ordered Ba1.5Sr1.5Au2Zn2As4 (space group C2/m) / N12 (remark: doubtful: it includes the strain energy of another functional's geometry) / mixing enthalpy with respect to P-3m1 Ba3Au2Zn2As4 and P-3m1 Sr3Au2Zn2As4: 6.987 meV per atom